Ge2 Mn1 Ni1 Sr1 [I-4m2]; r2SCAN (remark: without LO-TO splitting); highest zone-center phonon: 270 cm-1
Ga1 Ru4 Zr3 [R-3m]; rev-vdW-DF2; density of states within about 0.4 eV of the Fermi level: 0.401 states/eV per atom
Hf1 Rh1 Si1, (100) slab, thickness ≈ 13 Å; LDA; density of states within about 0.2 eV of the Fermi level: 0.672 states/eV per atom
As1 Ba1 [P-62m]; HSE06; theoretical band gap: 0.95 eV
(11-20)-oriented Ga2 La1 Si2 surface [P-3m1], slab thickness = 12.8 Å; LDA (remark: doubtful: it includes the strain energy of another functional's geometry); surface energy: 1.03 J/m2
Al5 Ga1 Mn4 [C2/m]; HSE06; theoretical band gap: 0.00 eV
Bi2 Co1 Ti4 [I4/mcm]; PBEsol; formation energy: -0.38 eV/atom
Cs1 P2 S7 V1 [C2], antimony dopant on a phosphorus site, 1 of 6 replaced; r2SCAN; substitution energy: 1.50 eV
Ga4 Ge4 S1 Te3 [Pm]; r2SCAN+D3(BJ); energy of mixing from GaGeTe and GaGeS in the R-3m structure: 8.355 meV/atom
ZrVF6 [I4/mmm], neutral Zr-on-V antisite, 32-atom cell; r2SCAN; mean outward shift of the defect site's first shell of neighbours: 0.020 Å; largest shift of a host atom: 0.073 Å
Al3 Ba1 Mn1 [Pm-3m]; PBEsol+SOC (remark: doubtful); density of states within about 0.4 eV of the Fermi level: 0.450 states/eV per atom
C1 Ge5 Si2 [Cmm2], neutral germanium-on-carbon antisite, 32-atom cell, chemical potentials of the pure elements; MACE-MPA-0 (machine-learned potential); formation energy: -1.05 eV